Simulation summary

compound, symmetry, case, theory, remark, result
dissociation of adsorbed BF2 into adsorbed BF and F on Ru(0001), -, -, optB88-vdW//rev-vdW-DF2, the same calculation in rev-vdW-DF2 missed its lab check, "forward barrier E_a,fwd, referenced to the adsorbed reactant 0.73 eV"
MgO, Fm-3m, "As on O's site, charge +1, 2 unpaired electrons", DFT (PBEsol), -, As self-force constant along the softest principal axis 15.0 eV/Å²; on-site force constant of As along the intermediate principal axis 15.2 eV/Å²; on-site force constant of As along the stiffest direction 20.3 eV/Å²